DFT results

An O atom (bonded to 1 In and 2 Ga at 1.85 to 2.30 Å) in low-density amorphous InGaZnO4 (5.24 g/cm³) (non-defective cell, melt-quench realization 8) was studied in LAK on r2SCAN geometries (remark: such values missed their lab check; a learned potential made the glass), where its ¹⁷O quadrupole coupling C_Q (eQV_zz/h) equals 5.06 MHz.